- Al [Fm-3m, cubic], substitutional Li solute on the Al site at a coherent (111) twin boundary, bulk site taken as the zero of energy: RPBE on rescaled r2SCAN geometries (VASP) (remark: not checked against measurements) site energy at 0.0 Å from the fault center (hexagonal stacking) 0.041 eV, relative energy of the site with local cubic stacking at a distance of 2.3 Å from the middle of the fault -0.024 eV
- SiC [P63mc, hexagonal], substitutional Al on the Si site at the (3,1) single Shockley stacking fault on the (0001) plane, 4H polytype, Zhdanov notation read toward the Si face, charge state -1, relative to its bulk h site on the lower-energy side of the polar fault: HSE06 on r2SCAN geometries (VASP) (remark: not checked against measurements; uncertain by about 0.005 eV from the potential step across the fault) site energy at 0.9 Å from the fault center toward the anion face (cubic stacking) 0.012 eV, segregation energy in a hexagonally stacked layer 1.6 Å from the fault centre towards the cation face -0.067 eV
- GaP [F-43m], Se on P's site at the antiphase boundary on (110), after sliding sideways from the ideal structure, charge +1, relative to its site in the bulk: HSE06 on r2SCAN geometries (VASP) (remark: not checked against measurements) segregation energy at a site with 1 phosphorus and 3 gallium neighbours, 1.0 Å from the fault centre 0.523 eV, segregation energy at a site with 4 gallium neighbours, 2.9 Å from the fault centre -0.010 eV
- Ge [Fd-3m, cubic], nickel interstitial at a coherent twin boundary (CTB) lying on (111), defect charge 0, most favorable bulk site taken as zero: PBEsol on rescaled r2SCAN geometries (VASP) (remark: not checked against measurements) segregation energy at a site with 6 germanium neighbours, 0.0 Å from the fault centre -0.165 eV
- GaAs [F-43m, cubic], As-site Se at the (111) ESF, q = +1, with respect to the same defect in the bulk on the polar fault's low-energy side: PBEsol on rescaled r2SCAN geometries (VASP) (remark: not checked against measurements; uncertain by about 0.005 eV from the potential step across the fault) site energy at 1.2 Å from the fault center toward the cation face (cubic stacking) -0.004 eV, E_site (hexagonal stacking, 2.0 Å from the fault midplane toward the anion face) -0.025 eV, segregation energy in a hexagonally stacked layer 4.5 Å from the fault centre towards the cation face -0.024 eV
- InP [F-43m], Ga on In's site at the intrinsic stacking fault on (111), charge 0, relative to its site in the bulk: r2SCAN (VASP) (remark: not checked against measurements) segregation energy in a hexagonally stacked layer 0.4 Å from the fault centre towards the cation face 0.021 eV, E_site (hexagonal stacking, 3.0 Å from the fault midplane toward the anion face) 0.021 eV, site energy at 3.9 Å from the fault center toward the cation face (cubic stacking) 0.001 eV, site energy at 10.7 Å from the fault center toward the cation face (cubic stacking) 0.000 eV
- C [Fd-3m, cubic], Ga substituting for C at an intrinsic stacking fault (ISF) on (111), net charge -1, measured from its energy on the bulk site: PBEsol on rescaled r2SCAN geometries (VASP) (remark: not checked against measurements) site energy at 0.3 Å from the fault center (hexagonal stacking) -0.584 eV, site energy at 1.8 Å from the fault center (hexagonal stacking) -0.275 eV
- Si [Fd-3m], Ge on Si's site at the intrinsic stacking fault on (111), charge 0, relative to its site in the bulk: PBEsol on rescaled r2SCAN geometries (VASP) (remark: not checked against measurements) site energy at 0.4 Å from the fault center (hexagonal stacking) -0.007 eV, site energy at 2.8 Å from the fault center (hexagonal stacking) -0.011 eV
- Ag [Fm-3m, cubic], N interstitial at the (111) intrinsic stacking fault, with respect to its lowest-energy site in the bulk: RPBE on rescaled r2SCAN geometries (VASP) (remark: not checked against measurements) segregation energy at a site with 6 silver neighbours, 0.0 Å from the fault centre -0.152 eV